{"formula": "YSc₂Cu₆Al₃", "sg": "C2/m", "xc": "r²SCAN", "shear modulus G [GPa]": 59, "E [GPa]": 151}
{"formula": "VWMnFe₃Al₂", "sg": "R3m", "xc": "r²SCAN", "shear modulus G [GPa]": 163, "E [GPa]": 403}
{"formula": "low-temperature orthorhombic La₂NiO₄", "xc": "r2SCAN+U", "shear modulus G [GPa]": 70, "E [GPa]": 181}
{"formula": "KAlGeO4", "sg": "P21", "xc": "r²SCAN", "shear modulus G [GPa]": 27, "E [GPa]": 67}
{"formula": "Nb₂SiC", "sg": "P6₃/mmc", "xc": "r²SCAN", "shear modulus G [GPa]": 118, "E [GPa]": 299}
{"formula": "KNiBO3", "sg": "P213", "xc": "r2SCAN+U", "shear modulus G [GPa]": 25, "E [GPa]": 68}
{"formula": "Ta₁₈N₂₉", "sg": "Amm2", "xc": "r²SCAN", "shear modulus G [GPa]": 99, "E [GPa]": 261}
{"formula": "Ca₅Zn₇Mo₆O₃₀", "sg": "P1", "xc": "r²SCAN", "shear modulus G [GPa]": 30}